Calculated properties

r2SCAN+rVV10 run on one Y atom on a free-standing trigonal-prismatic (1H) MoS2 monolayer with two adjacent S top-bottom pairs missing, saddle-point geometry for through-sheet diffusion finished: vertical distance from the sheet midplane = 0.00 angstrom, Bader partial charge of yttrium = 1.41 e, m_Hirshfeld(Y) = 0.01 μ_B, total spin moment M_tot = 1 μ_B, shortest yttrium–molybdenum distance = 2.27 angstrom, shortest yttrium–sulfur distance = 2.85 angstrom
r2SCAN+rVV10 run on single Ru adatom on free-standing pristine monolayer 1H-WSe2 under 6% biaxial tensile strain, at the site of strongest binding finished: vertical distance from the sheet midplane = 1.21 angstrom, Bader partial charge of ruthenium = -0.03 e, m_Hirshfeld(Ru) = 0.23 μ_B, total spin moment M_tot = 0 μ_B, shortest ruthenium–tungsten distance = 2.19 angstrom, shortest ruthenium–selenium distance = 2.40 angstrom
r2SCAN+rVV10 run on one K atom on a free-standing graphene membrane with a F-terminated nanopore made by removing one six-membered ring, with 6 rim atoms bearing one F each, saddle-point geometry for through-sheet diffusion finished: vertical distance from the sheet midplane = 0.02 angstrom, Bader partial charge of potassium = 0.88 e, m_Hirshfeld(K) = 0.00 μ_B, total spin moment M_tot = 0 μ_B, shortest potassium–fluorine distance = 2.34 angstrom, shortest potassium–carbon distance = 2.71 angstrom
r2SCAN+rVV10 run on lone Cu atom on a substrate-free pristine 1T-PtS2 single layer, saddle-point geometry for through-sheet diffusion finished: vertical distance from the sheet midplane = 0.03 angstrom, Bader partial charge of copper = 0.57 e, m_Hirshfeld(Cu) = 0.00 μ_B, total spin moment M_tot = 1 μ_B, shortest copper–sulfur distance = 2.12 angstrom, shortest copper–platinum distance = 2.27 angstrom
r2SCAN+rVV10 run on one Na atom on free-standing graphene with a single C vacancy, at 6% biaxial tension, where it lands (remark: this method missed its lab check) finished: vertical distance from the sheet midplane = 1.78 angstrom
r2SCAN+rVV10 run on Pb adatom on freestanding N-doped divacancy graphene with 4 N atoms substituted at the vacancy edge, saddle-point geometry for through-sheet diffusion finished: vertical distance from the sheet midplane = 0.00 angstrom, Bader partial charge of lead = 1.45 e, m_Hirshfeld(Pb) = 0.00 μ_B, total spin moment M_tot = 0 μ_B, shortest lead–nitrogen distance = 2.19 angstrom, energy penalty for distorting the sheet = 2.58 eV
r2SCAN+rVV10 run on one Ru atom on free-standing monolayer 1H-MoS2 with one Mo vacancy, where it lands (remark: this method missed its lab check) finished: vertical distance from the sheet midplane = 2.35 angstrom
r2SCAN+rVV10 run on one Au atom on a free-standing trigonal-prismatic (1H) MoS2 monolayer with two adjacent S top-bottom pairs missing, saddle-point geometry for through-sheet diffusion finished: vertical distance from the sheet midplane = 0.00 angstrom, Bader partial charge of gold = -0.74 e, m_Hirshfeld(Au) = 0.08 μ_B, total spin moment M_tot = 1 μ_B, shortest gold–molybdenum distance = 2.42 angstrom, energy penalty for distorting the sheet = 3.51 eV
r2SCAN+rVV10 run on lone Co atom on a substrate-free pristine 1T-HfS2 single layer, at its final position after adsorption (remark: this method missed its lab check) finished: vertical distance from the sheet midplane = 1.91 angstrom
r2SCAN+rVV10 run on single Ta atom on free-standing ML 1T-HfSe2 with a top-bottom Se vacancy pair at the shortest possible separation, saddle-point geometry for through-sheet diffusion finished: vertical distance from the sheet midplane = 1.07 angstrom, Bader partial charge of tantalum = 0.12 e, shortest tantalum–hafnium distance = 2.69 angstrom, shortest tantalum–selenium distance = 2.71 angstrom, energy penalty for distorting the sheet = 1.12 eV
r2SCAN+rVV10 run on single Nb adatom on suspended graphene containing a H-passivated divacancy, one H on each of its 4 edge atoms, at its final position after adsorption (remark: this method missed its lab check) finished: vertical distance from the sheet midplane = 0.81 angstrom
r2SCAN+rVV10 run on single V atom on freestanding pristine monolayer 1H-MoSe2, at its final position after adsorption (remark: this method missed its lab check) finished: vertical distance from the sheet midplane = 2.96 angstrom
r2SCAN+rVV10 run on one He atom on free-standing monolayer h-BN with a four-atom hole (one N and its three neighbours) whose 6 rim atoms each carry one H, at the transition state for passing through finished: distance d from the membrane midplane = 0.00 angstrom, in-plane radial distance r from the defect center = 0.10 angstrom, AIM atomic charge q(He) = -0.02 e, d_min(guest He–sheet H) = 1.88 angstrom, d_min(guest He–sheet N) = 2.61 angstrom, mean outward in-plane relaxation of the nearest atoms around the opening, away from the guest = 0.03 angstrom
r2SCAN+rVV10 run on single Co atom on free-standing graphene with a C monovacancy, at its final position after adsorption (remark: this method missed its lab check) finished: vertical distance from the sheet midplane = 1.05 angstrom
r2SCAN+rVV10 run on Mo single atom on free-standing graphene with a V_C defect whose 3 nearest-neighbour atoms are substituted by N, saddle-point geometry for through-sheet diffusion finished: vertical distance from the sheet midplane = 1.12 angstrom, Bader partial charge of molybdenum = 1.44 e, shortest molybdenum–nitrogen distance = 1.84 angstrom, shortest molybdenum–carbon distance = 2.47 angstrom, energy penalty for distorting the sheet = 4.13 eV
r2SCAN+rVV10 run on single Co adatom on free-standing pristine monolayer 1H-WSe2 under 4% biaxial tensile strain, at the site of strongest binding finished: vertical distance from the sheet midplane = 0.64 angstrom, Bader partial charge of cobalt = 0.11 e, m_Hirshfeld(Co) = 0.96 μ_B, total spin moment M_tot = 1 μ_B, shortest cobalt–tungsten distance = 2.34 angstrom, shortest cobalt–selenium distance = 2.35 angstrom
r2SCAN+rVV10 run on single Zr atom on free-standing graphene with a C monovacancy, saddle-point geometry for through-sheet diffusion finished: vertical distance from the sheet midplane = 0.37 angstrom, Bader partial charge of zirconium = 2.02 e, m_Hirshfeld(Zr) = 0.00 μ_B, total spin moment M_tot = 0 μ_B, shortest zirconium–carbon distance = 1.95 angstrom, energy penalty for distorting the sheet = 4.93 eV
r2SCAN+rVV10 run on lone Ta atom on a substrate-free pristine 1T-SnS2 single layer, at its final position after adsorption (remark: this method missed its lab check) finished: vertical distance from the sheet midplane = 1.81 angstrom
r2SCAN+rVV10 run on single K adatom on suspended monolayer 1H (trigonal prismatic) MoS2 with one Mo site occupied by Re, saddle-point geometry for through-sheet diffusion finished: vertical distance from the sheet midplane = 0.00 angstrom, Bader partial charge of potassium = 0.59 e, m_Hirshfeld(K) = 0.00 μ_B, total spin moment M_tot = 0 μ_B, shortest potassium–rhenium distance = 2.30 angstrom, shortest potassium–sulfur distance = 2.56 angstrom
r2SCAN+rVV10 run on Mn adatom on freestanding h-BN monolayer with one B vacancy and 3 O substituents on its rim, saddle-point geometry for through-sheet diffusion finished: vertical distance from the sheet midplane = 0.00 angstrom, Bader partial charge of manganese = 1.11 e, m_Hirshfeld(Mn) = 3.25 μ_B, total spin moment M_tot = 3 μ_B, shortest manganese–oxygen distance = 1.87 angstrom, shortest manganese–boron distance = 2.07 angstrom
r2SCAN+rVV10 run on lone titanium (Ti) atom on free-standing pristine graphene, lattice stretched 2% in both in-plane directions, saddle-point geometry for through-sheet diffusion finished: vertical distance from the sheet midplane = 0.53 angstrom, Bader partial charge of titanium = 1.67 e, m_Hirshfeld(Ti) = 0.46 μ_B, total spin moment M_tot = 0 μ_B, shortest titanium–carbon distance = 1.92 angstrom, energy penalty for distorting the sheet = 12.88 eV
r2SCAN+rVV10 run on lone Ru atom on free-standing graphene with a 4-vacancy cluster comprising one C site and its three adjacent sites, at its final position after adsorption (remark: this method missed its lab check) finished: vertical distance from the sheet midplane = 0.00 angstrom
r2SCAN+rVV10 run on Rh adatom on freestanding h-BN (monolayer) with a four-atom pore, made by removing one N and its three neighbours, with each of the 6 rim atoms capped by a single H, at the site of strongest binding finished: vertical distance from the sheet midplane = 1.56 angstrom, Bader partial charge of rhodium = 0.03 e, m_Hirshfeld(Rh) = 0.92 μ_B, total spin moment M_tot = 1 μ_B, shortest rhodium–boron distance = 2.12 angstrom, shortest rhodium–nitrogen distance = 2.29 angstrom
r2SCAN+rVV10 run on single Cr atom on freestanding pristine monolayer 1H-MoS2, saddle-point geometry for through-sheet diffusion finished: vertical distance from the sheet midplane = 0.62 angstrom, Bader partial charge of chromium = 0.91 e, m_Hirshfeld(Cr) = 0.51 μ_B, total spin moment M_tot = 0 μ_B, shortest chromium–sulfur distance = 2.16 angstrom, shortest chromium–molybdenum distance = 2.17 angstrom